Co(iPr-amd)2 adsorbed on Si-terminated CoSi2(111) precovered with 6.1 Co per nm², 1.49 nm² cell, iPr-amd: N,N'-diisopropylacetamidinate; optB88-vdW//rev-vdW-DF2 (remark: the same calculation in rev-vdW-DF2 missed its lab check on clean surfaces; the program warned about an electronic state); chemisorption or physisorption energy (negative if bound) -4.06 eV
Ti(OiPr)4 adsorbed on bare Si0.5Ge0.5(100), with buckled dimers (p(2×2)), coverage 0.41 per nm², intact; HSE06-D3//r²SCAN+rVV10 (remark: the same calculation in r2SCAN+rVV10 missed its lab check; one random arrangement of the alloy); E$_{slab}$+ads − E$_{slab}$ − E$_{ads}$,free -2.74 eV
CoH(PF3)4 adsorbed on Co/Si-terminated CoSi(100) precovered with 5.1 P per nm², 1.56 nm² cell; RPBE//rev-vdW-DF2 (remark: the same calculation in rev-vdW-DF2 missed its lab check on clean surfaces); chemisorption or physisorption energy (negative if bound) 0.27 eV; change in adsorption energy relative to the clean surface (positive = weaker binding) -0.31 eV
WCl$_{5}$ on the rutile TiO$_{2}$ (110) surface, bare, coverage 0.87 per nm², intact; HSE06-D3//r²SCAN+rVV10 (remark: not checked against measurements; the program warned about an electronic state; the gap nearly closes, so it's sensitive to the cell and method; depends on the slab's thickness; at best metastable, as a reacted form is lower in r2SCAN+rVV10); E$_{slab}$+ads − E$_{slab}$ − E$_{ads}$,free -1.27 eV
Si(OEt)4 adsorbed on GaN(0001), with NH2 on three in four of the top Ga atoms and NH3 on the rest, coverage 0.95 per nm², intact; r²SCAN+rVV10 (remark: not checked against measurements; the slab has an unscreened polarization field); E$_{slab}$+ads − E$_{slab}$ − E$_{ads}$,free -0.88 eV
N$_{2}$H$_{4}$ on Mo(321) with 1.2 preadsorbed C$_{6}$H$_{6}$ per nm², 1.67 nm² cell; RPBE//rev-vdW-DF2 (remark: the same calculation in rev-vdW-DF2 missed its lab check on clean surfaces); chemisorption or physisorption energy (negative if bound) -0.96 eV
IrCp(CO)2 adsorbed on Ir(211) precovered with 1.6 (Cp) per nm², 1.82 nm² cell; RPBE//rev-vdW-DF2 (remark: the same calculation in rev-vdW-DF2 missed its lab check on clean surfaces); chemisorption or physisorption energy (negative if bound) -2.12 eV
Al(CH3CH(CH2)CH3)3 adsorbed on Al-terminated RuAl(100) precovered with 1.9 Me-amd per nm², 1.61 nm² cell, Me-amd: N,N'-dimethylacetamidinate; optB88-vdW//rev-vdW-DF2 (remark: the same calculation in rev-vdW-DF2 missed its lab check on clean surfaces); chemisorption or physisorption energy (negative if bound) -1.63 eV; change in adsorption energy relative to the clean surface (positive = weaker binding) 0.14 eV